Ca2ScO3F in P4/nmm, on the lattice of Sr2ScO3F
functional: HSE
theoretical band gap: 4.4 eV

IrNi5 in P-62m, +0.75% biaxial strain in the (0001) plane
functional: PBEsol+DMFT
theoretical band gap: 0.0 eV

C$_{2}$H$_{12}$Ga$_{2}$N$_{2}$ in #14, under 2 GPa
functional: HSE06+D3(BJ)
theoretical band gap: 5.9 eV

RuAsSe in #4, ε$_{biax}$ = +1% in the (001) plane
functional: r²SCAN
theoretical band gap: 1.0 eV